We ran r²SCAN+rVV10 on SrZnAsF (space group P4/nmm) and found that its D_calc is 5.44 g cm⁻³, its decomposition energy ΔEd (compound minus competing phases) is -25 meV per atom and its cohesive energy per atom is 4.03 eV per atom.
We ran r²SCAN on HfVP (space group Pnma) and found that its D_calc is 9.71 g cm⁻³, its decomposition energy ΔEd (compound minus competing phases) is -146 meV per atom, its cohesive energy per atom is 5.98 eV per atom and its density of states at the Fermi level is 0.416 per eV per atom.
When Zr5Cd3 (space group P4/mmm) is calculated with r²SCAN, the D_calc is 7.45 g cm⁻³, the decomposition energy ΔEd (compound minus competing phases) is -1 meV per atom, the cohesive energy per atom is 4.09 eV per atom and the density of states at the Fermi level is 0.80 per eV per atom.
We ran r²SCAN+rVV10 on Mg3HgTe4 (space group I-42m) and found that its D_calc is 4.83 g cm⁻³, its decomposition energy ΔEd (compound minus competing phases) is 10 meV per atom and its cohesive energy per atom is 2.83 eV per atom.
We ran r²SCAN on Ti4N (space group Cmmm) and found that its D_calc is 4.68 g cm⁻³, its decomposition energy ΔEd (compound minus competing phases) is 32 meV per atom, its cohesive energy per atom is 5.55 eV per atom and its density of states at the Fermi level is 0.51 per eV per atom.
When Fe5Co (space group Cmmm) is calculated with r²SCAN, the D_calc is 8.13 g cm⁻³, the decomposition energy ΔEd (compound minus competing phases) is 5 meV per atom, the cohesive energy per atom is 4.76 eV per atom and the density of states at the Fermi level is 0.54 per eV per atom.
When PbZrO4 (space group P21212) (no spin) is calculated with r²SCAN, the D_calc is 7.84 g cm⁻³ and the cohesive energy per atom is 5.60 eV per atom.
We ran r²SCAN on Na2Sr2Si5O13 (space group P-1) and found that its D_calc is 3.15 g cm⁻³, its decomposition energy ΔEd (compound minus competing phases) is 18 meV per atom and its cohesive energy per atom is 6.00 eV per atom.